Q: What does rigid-ion Morse (force field) give for MgZnGeSiO6 in R3?
A: The volume per atom is 9.5 Å³/atom.

Task: estimate the r2SCAN result for HfSiCSn in #156.
Answer: volume per atom 18.9 Å³/atom